Simulation summary

r²SCAN-D4/SMD//B3LYP-D4 run on the aqueous reaction SiH2F(SiH3) + H2O → HF + SiH2(OH)(SiH3), undissociated molecules at 1 mol/L in pure water, no explicit solvent (remark: checked against only a few measurements; the continuum hydrates HF too weakly) finished: ΔG of reaction (25 °C) = 33.4 kJ/mol
rev-vdW-DF2 on r²SCAN+rVV10 geometries run on AlN in non-crystalline form, reaction Al-N + HF → Al-F + H-N of one molecule with one Al-N bond, at one 2.09 Å bond picked for a low transition state, with the attacked Al bonded to 4 N, and the leaving N to 4 Al at angles of 107°, 107° and 130° to the bond (remark: the same calculation in r2SCAN+rVV10 missed its lab check on reaction energies; a learned potential made the glass; other bonds change too; the search is unsure in glasses with a metal; the molecule falls apart with no barrier) finished: ΔrE relative to the infinitely separated molecule and glass, negative if exoergic = -1.70 eV